Calculated properties

According to RPBE, a (100)-oriented surface of rock salt HfC (No. 225) (remark: on (100), next to C and Hf) has a barrier to splitting gaseous H2 in RPBE of 0.72 eV, a transition-state energy for splitting H2 in RPBE of 0.72 eV and an energy of H2's fragments side by side in RPBE of 0.53 eV.